Computed values

r2SCAN run on ordered AlP0.75As0.25 (P-4m2), uniaxial strain ∥ [100]: +0.8% finished: minimum optical phonon frequency ω_min at the Γ point (imaginary modes negative) = 103.8 cm⁻¹, isotropic average of the lattice thermal conductivity tensor at 300 K = 54.18 W/m-K, lattice thermal conductivity κ⊥ (normal to c) at 300 K = 62.17 W/m-K, c-axis component of the lattice thermal conductivity tensor at 300 K = 38.20 W/m-K, orientation-averaged phonon thermal conductivity at 300 K for isotopically pure material = 54.18 W/m-K
PET-OMat-S+D3(BJ) (machine-learned potential) run on In5PAs3Sb (R3m) finished: minimum optical phonon frequency ω_min at the Γ point (imaginary modes negative) = 26.18 cm⁻¹
rVV10 run on HfVSe2Te2 (P-6m2), on the lattice of HfMoSe2Te2 finished: minimum optical phonon frequency ω_min at the Γ point (imaginary modes negative) = 16.32 cm⁻¹
PBEsol run on Sn4Ag (I4/mmm) finished: minimum optical phonon frequency ω_min at the Γ point (imaginary modes negative) = 23.47 cm⁻¹
r2SCAN run on Cs2MgH4 (I4/mmm) finished: minimum optical phonon frequency ω_min at the Γ point (imaginary modes negative) = 61.43 cm⁻¹, ⟨ε∞⟩ = 3.377, direction-averaged n(0) = 1.838, optical anisotropy Δn (ne − no) = -0.057
HISS run on zinc silicon nitride (I-42d), +2% isotropic strain within the (110) plane finished: minimum optical phonon frequency ω_min at the Γ point (imaginary modes negative) = 186.6 cm⁻¹
r2SCAN run on ZnNa2SiS2Se2 (Fmm2), +1.2% isotropic strain within the (010) plane finished: minimum optical phonon frequency ω_min at the Γ point (imaginary modes negative) = 68.08 cm⁻¹, ⟨ε∞⟩ = 4.289, direction-averaged n(0) = 2.071
EAM (force field) run on ZrTiPd (P4/nmm) (remark: doubtful: it relaxed to a cell whose proportions differ from the given one's by over 8%) finished: minimum optical phonon frequency ω_min at the Γ point (imaginary modes negative) = 87.72 cm⁻¹
PET-MAD-S 1.6 (machine-learned potential) run on Ta2W4Ti (R-3m) finished: minimum optical phonon frequency ω_min at the Γ point (imaginary modes negative) = 103.5 cm⁻¹
PBEsol run on Cd4Sn2SeTe5 (P3m1), with the lattice vectors of Sn2Ge4SeTe5 finished: minimum optical phonon frequency ω_min at the Γ point (imaginary modes negative) = 28.62 cm⁻¹
PET-OMAD-S (machine-learned potential) run on Cu2Ca2SiGe (P-6m2) finished: minimum optical phonon frequency ω_min at the Γ point (imaginary modes negative) = 76.01 cm⁻¹
PET-OMat-S (machine-learned potential) run on AlTi2LaC (P4/mmm) finished: minimum optical phonon frequency ω_min at the Γ point (imaginary modes negative) = -113.9 cm⁻¹
Stillinger-Weber (force field) run on Zn4CdSeTe4 (R3m), -2.4% isotropic strain within the (10-10) plane finished: minimum optical phonon frequency ω_min at the Γ point (imaginary modes negative) = 34.94 cm⁻¹
PET-OMat-S (machine-learned potential) run on orthorhombic cesium lead bromide finished: minimum optical phonon frequency ω_min at the Γ point (imaginary modes negative) = 16.26 cm⁻¹
r2SCAN run on Rh2NbMg (P4/mmm) finished: minimum optical phonon frequency ω_min at the Γ point (imaginary modes negative) = 107.3 cm⁻¹
PBEsol run on MoLu2O6 (I-42m) finished: minimum optical phonon frequency ω_min at the Γ point (imaginary modes negative) = 71.59 cm⁻¹, ⟨ε∞⟩ = 4.340, direction-averaged n(0) = 2.083, optical anisotropy Δn (ne − no) = -0.031